rock-salt BaO by r2SCAN+rVV10 → E$_b$ (lowest exciton, electronic + ionic screening) 0.0375 eV, lowest-exciton radius r$_{exc}$ including lattice polarization 7.9 Å, relative decrease in exciton binding energy from phonon screening (lowest exciton, direct or indirect) 87 %, energy below which phonons contribute 90% of the ionic screening 51 meV